Calculated properties

We ran r²SCAN+rVV10 on a Cl atom (in BCl2; bonded to B, and to 2 Mo of the surface) of the adsorbed product of the step BCl3 → BCl2* + Cl* on clean Mo(110) (coverage 0.89 per nm²) (remark: the product may have lower forms) and found that its internuclear distance of the chlorine-boron bond is 1.92 Å, its shortest adsorbate–surface Cl–Mo distance is 2.58 Å, its longest adsorbate–surface Cl–Mo bond is 2.69 Å and its height above the topmost non-hydrogen atom of the adsorbate-free surface is 2.3 Å. When a Cl atom (in BCl2; bonded to B; accepting an H bond from O; one of 2 alike) of the adsorbed product of the step O-H* + BCl3 → O-BCl2* + HCl on hydroxylated α-Al2O3(0001), with 15.3 bridging OH per nm² (coverage 0.73 per nm²) is calculated with r²SCAN+rVV10 (remark: the product may have lower forms), the internuclear distance of the chlorine-boron bond is 1.80 Å, the H-to-acceptor distance in the hydrogen bond received from oxygen is 2.26 Å and the height above the topmost non-hydrogen atom of the adsorbate-free surface is 2.6 Å. When a Cl atom (bonded to B) of intact adsorbed BCl3 on bare NiAl(110) surface (coverage 1.08 per nm²) is calculated with r²SCAN+rVV10, the internuclear distance of the chlorine-boron bond is 1.82 Å and the height above the topmost non-hydrogen atom of the adsorbate-free surface is 3.0 Å.